Calculated properties

r2SCAN meta-GGA run on La2PtAs2 in P63/mmc, -1.5% biaxial strain in the (0001) plane finished: lattice constant a = 4.309 Å, lattice constant c = 15.54 Å, density = 8.273 g/cm³, mean distance to the nearest neighbour = 2.846 Å, shortest distance from La to its first shell of neighbours = 3.084 Å, longest distance from La to its first shell of neighbours = 3.232 Å
DFT-LDA run on ordered PbS0.5Te0.5 in C2/m finished: volume = 29 Å³ per atom